Computed values

Formula	Space group	Functional	Energy of Mn²⁺'s emission from r2SCAN+U [eV]
monoclinic barium calcium carbonate	P2$_{1}$/m	r2SCAN+U, scaled to measurement	2.10
tetragonal KCdPO$_{4}$	I$\bar{4}$	r2SCAN+U, scaled to measurement	2.09
dolomite CaMg(CO3)2	R-3	r2SCAN+U, scaled to measurement	1.82
trigonal BaZn$_{2}$Cl$_{6}$	P$\bar{3}$1m	r2SCAN+U, scaled to measurement	1.90